DFT results

PBEsol ΔSCF on r2SCAN+rVV10 geometries run on bare anatase TiO2(101), surface Ti atom (bonded to 5 O, and to I of the adsorbate; 0.8 Å below the adsorbate-free surface's top heavy atom) beside reacted SiH2I2 (split into H2ISi (on O and Ti) and I (on Ti)), coverage 0.86 per nm² (remark: its lab check passed, but had no case like this; its calibration, in a metal, may not carry over; other products may be lower; less sure, as electrons probably drifted into a level that the hole pulls down; less sure for a transition metal in a compound) finished: Ti 2p3/2 BE (vs. E_vac of the adsorbate-free surface, one-point calibration to experiment) = 462.78 eV
r2SCAN ΔSCF on r2SCAN+rVV10 geometries run on bare TiN(100), surface Ti atom (bonded to 5 N, and to Br of the adsorbate; 0.1 Å above the adsorbate-free surface's top heavy atom; one of 2 alike) beside reacted Br2 (split into 2 × Br (on Ti)), coverage 0.86 per nm² (remark: its lab check passed, but had no case like this; its calibration, in a metal, may not carry over; other products may be lower) finished: binding energy of the Ti 2p3/2 photoemission line (zero at the Fermi level, calibrated using one measured line) = 455.22 eV